First-principles data

HfSnS4 [P21/m]
functional: PET-OMat-S (machine-learned potential)
lowest optical phonon at the zone centre (negative if imaginary): 34.53 cm⁻¹